Simulation summary

We ran r²SCAN ΔSCF on r²SCAN+rVV10 geometries on a surface Zr atom (bonded to 6 O; 1.8 Å below the adsorbate-free surface's top heavy atom) beside reacted HfCp(NMe2)3 (turned into C11H24HfN3 (with H from the slab, on O)) on hydroxylated monoclinic ZrO₂ (1̄11) facet with 4.5 μ-OH groups per nm² (coverage 0.75 per nm²) (remark: its lab check passed, but had no case like this; its calibration, in a metal, may not carry over; other products may be lower; less sure, as electrons probably drifted into a level that the hole pulls down; less sure for a transition metal in a compound) and found that its Zr 3d5/2 BE (vs. E_vac of the adsorbate-free surface, one-point calibration to experiment) is 186.12 eV.